DFT results

Pt3Ca2Si (space group P63/mmc) / r²SCAN / heat of formation: -1.03 eV per atom
Cu5Sc (space group F-43m) / r²SCAN / heat of formation: -0.17 eV per atom
Yb2ScSbO6 (space group P21/c) / r²SCAN / heat of formation: -2.92 eV per atom
AuLaSe (space group P4/nmm) / r2SCAN+rVV10 / heat of formation: -1.58 eV per atom
Pb2Mg4Cs (space group R-3m) / r²SCAN / heat of formation: -0.19 eV per atom
HgZnS2 (space group Pmn21) / r²SCAN / heat of formation: -0.57 eV per atom
C11H10ClN3O (space group P-1) / r2SCAN+rVV10 / heat of formation: -0.07 eV per atom
RbIrSbO6 (space group P312) / r²SCAN / heat of formation: -1.24 eV per atom
Ti2Fe2IrPdAl2 (space group P-4m2) / r²SCAN / heat of formation: -0.65 eV per atom
Rb2B2P2S9 (space group Pmn21) / r2SCAN+rVV10 / heat of formation: -0.72 eV per atom
PdAu6 (space group R-3m) / r²SCAN / heat of formation: -0.03 eV per atom
IrFe2Br8 (space group Cm) / r2SCAN+U+rVV10 / heat of formation: -0.51 eV per atom
Ni12GaAs3 (space group P4/mmm) / r²SCAN / heat of formation: -0.17 eV per atom
GaVRh2 (space group P4/mmm) / r²SCAN / heat of formation: -0.59 eV per atom
Rb2U3MoO12 (space group C2/m) / r2SCAN+U / heat of formation: -2.84 eV per atom
ZnTiF6 (space group Fm-3m) / r²SCAN / heat of formation: -3.28 eV per atom